Q: What does PBE give for TaTi2KO6 (P4mm) (at 5 gigapascals) (remark: not the ground state)?
A: The net spin moment is 0.14 μB per atom.

Task: estimate the PBE result for FeCoB2 (P21/m) (+1.6% biaxial strain in the (001) plane, other dimensions held).
Answer: net spin moment 0.26 μB per atom

Task: estimate the PBEsol result for Li2MnMo3O8 (P63mc).
Answer: net spin moment 0.36 μB per atom

Task: estimate the PBE+U result for Fe8VSr4O17 (C2).
Answer: net spin moment 0.57 μB per atom